According to MACE-MPA-0 (machine-learned potential), In$_3$AlBa$_2$O$_8$ (P3) has a frequency of the highest optical mode at Γ in the computed cell of 865.7 cm^-1. At the WC level, hexagonal SnNi$_3$ (+0.8% (10-10) biaxial strain) shows a DOS near E$_F$ (about ±0.2 eV) of 0.610 states/eV per atom.